First-principles data

With DD-PBE0 on HSE06 geometries, we obtain for Ga on Al's site next to Zn on Al's site in alpha-Al2O3 [R-3c] (charge +1, spin 1, about C1 symmetry, nucleus: O with 3 Al at 1.88 to 1.98 Å and 1 Zn at 2.04 Å, 2.63 Å from the atom with the most spin) (remark: HSE06, which gave the structure, may spread the hole too far) an isotropic ¹⁷O HFCC of -15.4 MHz, an A_dip(¹⁷O) (A∥ = A_iso + 2A_dip) of -19.1 MHz, a quadrupolar coupling constant χ of oxygen-17 of -4.45 MHz and an atomic spin population (Voronoi partitioning) of 0.223 electrons. Calculations on the complex formed by a F dopant on an O site and an In dopant on a Hf site in monoclinic hafnia (charge +1, spin 1/2, on the O site with 3 Hf at a mean 2.08 Å, about C1 symmetry, nucleus: O with 2 Hf at 2.14 to 2.26 Å and 1 In at 2.20 Å, with the most spin) with HSE06 yield an isotropic ¹⁷O HFCC of -47.2 MHz, an A_dip(¹⁷O) (A∥ = A_iso + 2A_dip) of -124 MHz, a quadrupolar coupling constant χ of oxygen-17 of -14.1 MHz, a quadrupole asymmetry parameter of 0.17, an atomic spin population (Voronoi partitioning) of 0.837 electrons and a local s-channel spin population (PAW-sphere projection) of 0.012 electrons. With PBEsol on HSE06 geometries, we obtain for Au on Zr's site in monoclinic ZrO2 [P21/c] (charge -2, spin 1/2, about C1 symmetry, nucleus: O with 2 Zr at 1.98 to 2.12 Å and 1 Au at 2.06 Å, 2.06 Å from the atom with the most spin) an isotropic ¹⁷O HFCC of -52.9 MHz, an A_dip(¹⁷O) (A∥ = A_iso + 2A_dip) of -13.9 MHz, a quadrupolar coupling constant χ of oxygen-17 of -4.30 MHz and an atomic spin population (Voronoi partitioning) of 0.092 electrons.